Task: estimate the r2SCAN meta-GGA result for a film of ZrSi on InAlAs₂(110).
Answer: γ_int 0.87 J m⁻²

Task: estimate the r2SCAN+rVV10 with HSE06 band edges result for the rhombohedral IrF₃(01-12)/rhombohedral MgB₉N(0001) interface.
Answer: valence band step from MgB₉N to IrF₃ 0.02 eV and conduction band step from MgB₉N to IrF₃ 0.90 eV

Q: What does r2SCAN+rVV10 give for tetragonal PbClF(001) grown on rock-salt MgO(100)?
A: The ideal work of separation (W_sep) is 0.35 J m⁻², the closest atomic contact across the interface is 2.83 Å and the dipole potential step across the interface is -0.06 eV.

Q: What does r2SCAN+rVV10 give for tetragonal Ba₄Sb₂O(001) grown on orthorhombic CaTiO₃(010)?
A: The ideal work of separation (W_sep) is 0.89 J m⁻², the closest atomic contact across the interface is 2.63 Å and the dipole potential step across the interface is -0.54 eV.

Q: What does r2SCAN meta-GGA give for a film of TiAl₂ on diamond(001)?
A: The γ_int is 3.41 J m⁻².

Task: estimate the r2SCAN with HSE06 band edges result for a film of YIr on BeTe(001) (remark: this method failed its lab check).
Answer: barrier height Φ_Bn 1.37 eV and barrier height Φ_Bp 1.04 eV

Task: estimate the r2SCAN+rVV10 result for Pmc21 AlGaN2(100) [wurtzite (11-20)] on I41/amd TiO2(101).
Answer: ideal work of separation (W_sep) 1.50 J m⁻², closest atomic contact across the interface 1.74 Å and dipole potential step across the interface 0.12 eV

Q: What does r2SCAN meta-GGA give for a-HfSiO₄ covered by Zr₃V (remark: a learned potential made the glass)?
A: The vacuum work function of the electrode cleaved from the insulator is 3.378 eV and the unrelaxed W_ad is 2.486 J m⁻².